Simulation summary

[PBEsol] Ti10FeCo intermetallic [I4/mmm]: near-Fermi-level density of states (DOS, window half-width ≈ 0.4 eV) = 1.304 states/eV per atom
[PET-MAD-S 1.6 (machine-learned potential)] Y3Rh2ZnAu2 intermetallic [Ama2], under +4.5% shear between [100] and [001]: elastic strain energy = 5.564 meV per atom, τ_shear = 1.919 GPa
[MACE-MPA-0 (machine-learned potential)] MgCdGe2P3As [P1]: lowest zone-center optical phonon frequency (negative if imaginary) = 66.11 1/cm
[HSE06] ZrHf2Al4 intermetallic [I4/mmm], lattice fixed to that of ZrTa2Al4: calculated E_gap = 0.00 eV
[PBEsol] anatase TiO2, [100] axis strained uniaxially by -1%: threshold energy for strong absorption (10 per micrometer) = 3.065 eV, real part of the complex refractive index at 589 nm = 2.768, imaginary refractive index (589 nm) = 0.000, real part of the complex refractive index at 193 nm = 2.233 [lab value: unstrained TiO2 (anatase, I41/amd): refractive index 2.5]
[PBEsol+DMFT] NiWO4 [P2/c] (remark: not the ground state): largest long-lived d-shell local moment in the paramagnetic state = 1.837 μ_B, maximum instantaneous local moment of a d shell = 1.886 μ_B
[r2SCAN-L] LaCu5 intermetallic [F-43m]: ΔEf = -0.11 eV atom⁻¹ [lab value: LaCu5 (P6/mmm): formation enthalpy -75.7 kJ/mol (298 K)]
[HSE06] lithium niobate-type FeTiO3: magnetic moment = 0.80 μB/atom